Task: estimate the WC result for CsRbLi4AsP (space group Pmm2) (remark: doubtful: it includes the strain energy of another functional's geometry).
Answer: energy of mixing from CsRbLi4As2 and CsRbLi4P2 in the Pmm2 structure 1.925 meV/atom